Simulation summary

1. ThGa₂ (space group I4₁/amd, No. 141): phonons alone in PBEsol, at 300 K electronic mean free path ℓ at T = 300 K 32.7 nm
2. Tl₂CaSnS₃ (space group R3m, No. 160): r2SCAN+rVV10 magnetization M 0.00 μB/atom
3. Zr₃Ni₃Sb₄ (space group I4̄3d, No. 220), element: Sb: r2SCAN+rVV10, harmonic 1D u_rms(Sb) at 298 K (r2SCAN+rVV10) 0.068 Å
4. KSr₂NF₂ (space group P3̄m1, No. 164): r2SCAN+rVV10 minimum optical vibrational frequency 77 cm⁻¹, max. Gamma-point phonon frequency (incl. LO/TO splitting) 489 cm⁻¹, total width Δω of the hyperbolic spectral ranges 268 cm⁻¹
5. γ-copper(I) iodide: r2SCAN+D4, averaged at 300 K average hole effective mass 0.81 m0 [experimental value: hole mass 1.4 m_e (from emission band temperature shift, exciton-electron collision emission)]
6. TbTl3 (space group Pm-3m): r²SCAN ρ_calc 12.13 g/cm3, energy above the convex hull of competing phases -25 meV atom⁻¹, DOS(EF) 0.47 per eV per atom
7. Ag₃CuBr₄ (space group Pm3̄m, No. 221): r2SCAN+rVV10 ρ_calc 6.50 g/cm3, energy above the convex hull of competing phases 76 meV atom⁻¹, cohesive energy 2.79 eV atom⁻¹
8. inverse spinel magnesium orthostannate (space group Imma, No. 74): r²SCAN dimensionless Fröhlich parameter α (electrons) 1.41, large electron polaron binding energy 113.6 meV, electronic dielectric constant used for the polaron calculation 3.24, ε_static (polaron model input) 8.1, ⟨ħω_LO⟩ 79 meV
9. nitronium nitrate (dinitrogen pentoxide): HSE calculated smallest valence-to-conduction band separation at the same k-point 3.32 eV
10. rock-salt silver chloride: r²SCAN (remark: or more) interband spacing to the next-higher band at the electron band edge 5.00 eV, smallest splitting between the lowest and next conduction bands near the conduction band minimum 5.00 eV
11. SrCu₂GeSe₄ (space group Ama2, No. 40): HSE calculated E_gap 1.81 eV
12. CuSe (copper(II) selenide) (space group F4̄3m, No. 216): r2SCAN+rVV10 calculated E_gap 0.00 eV
13. SeI₂Br (space group Imm2, No. 44), wavelength: 633, thickness: 10: r²SCAN lowest principal plasma energy 0.23 eV, median-to-maximum ratio of the plasma frequencies along the three principal axes 0.06, optical transmission window width above the lowest-energy plasmon 0.00 eV, reflectance at 633 nm 34 %, −ε1/ε2 at 633 nm 0.00, CIE L* 63
14. NbHSeS (space group P6₃mc, No. 186): r²SCAN effective mass of electrons 0.70 m0
15. Li₂AgAl (space group Fm3̄m, No. 225): r²SCAN heat of formation -0.12 eV atom⁻¹
16. ordered Mg₀.₅Hg₀.₅PS₃ (space group R3, No. 146): r2SCAN+rVV10 magnetization M 0.00 μB/atom